First-principles data

According to PBEsol + non-self-consistent spin-orbit coupling on rescaled r2SCAN geometries, a free-standing 4.71 nm thick (010) film of ZrSi2 (Cmcm) (31 atomic layers, both faces Si-terminated and cut 2.14 Å above the next Zr layer, 300 K, current along [100]) (remark: not checked against measurements) has a Sharvin conductance per width GSh/W at a Fermi-level offset of -0.2 eV of 19.1 G₀/nm, a Sharvin conductance per width GSh/W at a Fermi-level offset of -0.1 eV of 18.9 G₀/nm, a Sharvin conductance per width GSh/W at a Fermi-level offset of +0.1 eV of 20.6 G₀/nm and a Sharvin conductance per width GSh/W at a Fermi-level offset of +0.2 eV of 23.8 G₀/nm.
At the RPBE on rescaled r2SCAN geometries level, an unsupported 3.01-nm-thick nanosheet with (111) faces, made of AlTi (P4/mmm, no. 123) (slab of 13 atomic layers, T = 300 K, current in the [11-2] direction, Miller indices based on the 4-atom cell) (remark: not checked against measurements; functionals differ widely on its moments) shows a Sharvin conductance per width GSh/W at a Fermi-level offset of -0.2 eV of 19.6 G₀/nm, a Sharvin conductance per width GSh/W at a Fermi-level offset of -0.1 eV of 18.3 G₀/nm, a Sharvin conductance per width GSh/W at a Fermi-level offset of +0.1 eV of 19.3 G₀/nm and a Sharvin conductance per width GSh/W at a Fermi-level offset of +0.2 eV of 20.2 G₀/nm.
At the PBEsol + non-self-consistent spin-orbit coupling on rescaled r2SCAN geometries level, an unsupported 0.21-nm-thick nanosheet with (110) faces, made of Al2Au (Fm-3m, no. 225) (1 atom thick, at 300 K, current in the [1-10] direction) (remark: not checked against measurements) shows a ballistic electrical conductance per unit transverse length of 3.65 G₀/nm, a specific ballistic conductance Gb/A of 1.33 ×10¹⁵ S/m², a ballistic conductance per area normalized to the bulk value of 2.00 and an electrical conductivity normalized to the bulk value for the same constant relaxation time of 1.41.
At the PBEsol + non-self-consistent spin-orbit coupling on rescaled r2SCAN geometries level, an unsupported 1.3-nm-thick nanosheet with (0001) faces, made of TaN (P-6m2, no. 187) (9 atomic layers, Ta-terminated on both sides, ordered O adlayer of 6.7 atoms/nm² on the top surface, T = 300 K, transport along [1-100]) (remark: not checked against measurements; a slightly lower magnetic state may exist) shows a ballistic electrical conductance per unit transverse length of 7.07 G₀/nm, a specific ballistic conductance Gb/A of 0.424 ×10¹⁵ S/m², a ballistic conductance per area normalized to the bulk value of 22.4 and an electrical conductivity normalized to the bulk value for the same constant relaxation time of 22.2.
At the r2SCAN meta-GGA level, a free-standing 0.7 nm thick (110) film of Nb (Im-3m) (3 atomic layers, with 6.4 N atoms/nm² adsorbed in an ordered layer on the top face, 300 K, current along [1-1-1]) (remark: not checked against measurements) shows a ballistic electrical conductance per unit transverse length of 8.58 G₀/nm, a specific ballistic conductance Gb/A of 0.944 ×10¹⁵ S/m², a ballistic conductance per area normalized to the bulk value of 0.511, an electrical conductivity normalized to the bulk value for the same constant relaxation time of 0.345 and a ballistic conductance normalized to the clean-film value in the same crystallographic direction of 0.677.
At the RPBE on rescaled r2SCAN geometries level, an unsupported 0.73-nm-thick nanosheet with (100) faces, made of AlPt (P2_13, no. 198) (6 atomic planes, top and bottom Al/Pt-terminated and truncated 0.92 Å above the next Al/Pt plane, ordered N adatoms on the top face at a coverage of 4.2 nm⁻², 300 K, in-plane transport along the better-conducting <100> axis) (remark: not checked against measurements) shows a ballistic electrical conductance per unit transverse length of 3.42 G₀/nm, a specific ballistic conductance Gb/A of 0.358 ×10¹⁵ S/m², a ballistic conductance per area normalized to the bulk value of 1.54, an electrical conductivity normalized to the bulk value for the same constant relaxation time of 1.34 and a ballistic conductance normalized to the clean-film value in the same crystallographic direction of 0.747.
At the r2SCAN meta-GGA level, an unsupported 0.23-nm-thick nanosheet with (112) faces, made of HfAl3 (I4/mmm, no. 139) (TiAl3-type structure, 1 atomic layer, 300 K, conduction along [1-10]) (remark: not checked against measurements; the relaxation wasn't fully converged; magnetic here, unlike the bulk, perhaps spuriously; functionals differ widely on its moments) shows a Sharvin conductance per width GSh/W at a Fermi-level offset of -0.2 eV of 2.13 G₀/nm, a Sharvin conductance per width GSh/W at a Fermi-level offset of -0.1 eV of 1.84 G₀/nm, a Sharvin conductance per width GSh/W at a Fermi-level offset of +0.1 eV of 1.23 G₀/nm and a Sharvin conductance per width GSh/W at a Fermi-level offset of +0.2 eV of 1.66 G₀/nm.
According to PBEsol on rescaled r2SCAN geometries, an unsupported 4.12-nm-thick nanosheet with (001) faces, made of NbAs (I4_1md, no. 109) (Nb-terminated upper face, dissimilar lower face, 28 atomic layers, 300 K, current flow along the in-plane <100> axis of lower conductance) (remark: not checked against measurements) has a ballistic electrical conductance per unit transverse length of 9.99 G₀/nm, a specific ballistic conductance Gb/A of 0.189 ×10¹⁵ S/m², a ballistic conductance per area normalized to the bulk value of 3.48, an electrical conductivity normalized to the bulk value for the same constant relaxation time of 2.71 and a relative contribution of the majority spin channel to the total ballistic conductance of 50 %.
According to r2SCAN meta-GGA, an unsupported 1.1-nm-thick nanosheet with (100) faces, made of Al2Cu (I4/mcm, no. 140) (11-layer slab, Al-terminated on both sides, outermost Al–Al interlayer spacing 1.09 Å before relaxation, ordered Cl adlayer on the top surface at 3.5 atoms/nm², transport along [010] at 300 K) (remark: not checked against measurements; partly reconstructed from the ideal cut) has a ballistic electrical conductance per unit transverse length of 9.98 G₀/nm, a specific ballistic conductance Gb/A of 0.704 ×10¹⁵ S/m², a ballistic conductance per area normalized to the bulk value of 0.758, an electrical conductivity normalized to the bulk value for the same constant relaxation time of 0.584 and a ballistic conductance normalized to the clean-film value in the same crystallographic direction of 0.857.
At the r2SCAN meta-GGA level, a free-standing 0.79 nm thick (001) film of W2N (I41/amd) (12 atomic layers, both faces W-terminated and cut 0.14 Å above the next N layer, 300 K, current along the more conductive in-plane <100> axis) (remark: not checked against measurements) shows a ballistic electrical conductance per unit transverse length of 7.92 G₀/nm, a specific ballistic conductance Gb/A of 0.781 ×10¹⁵ S/m², a ballistic conductance per area normalized to the bulk value of 0.888 and an electrical conductivity normalized to the bulk value for the same constant relaxation time of 1.00.
At the PBEsol on rescaled r2SCAN geometries level, an unsupported 0.83-nm-thick nanosheet with (110) faces, made of HfSi2 (Cmcm, no. 63) (atomic layers: 14, termination: Si on both faces, as-cut spacing to next Si layer: 0.38 Å, temperature: 300 K, transport direction: [001]) (remark: not checked against measurements) shows a ballistic electrical conductance per unit transverse length of 4.61 G₀/nm, a specific ballistic conductance Gb/A of 0.434 ×10¹⁵ S/m², a ballistic conductance per area normalized to the bulk value of 1.03 and an electrical conductivity normalized to the bulk value for the same constant relaxation time of 0.631.
At the PBEsol on rescaled r2SCAN geometries level, a free-standing 0.37 nm thick (010) film of Ni2Si (Pnma) (2 atomic layers, 300 K, current along [100]) (remark: not checked against measurements) shows a Sharvin conductance per width GSh/W at a Fermi-level offset of -0.2 eV of 5.89 G₀/nm, a Sharvin conductance per width GSh/W at a Fermi-level offset of -0.1 eV of 6.54 G₀/nm, a Sharvin conductance per width GSh/W at a Fermi-level offset of +0.1 eV of 7.31 G₀/nm and a Sharvin conductance per width GSh/W at a Fermi-level offset of +0.2 eV of 6.01 G₀/nm.